Calculated properties

Q: What does PBEsol give for phoenicochroite (Pb2CrO5) (uniaxially strained by +1.6% along [100])?
A: The energy relative to the unstrained structure is 0.836 meV atom⁻¹ and the uniaxial stress (+ tensile, − compressive) is 1.047 GPa.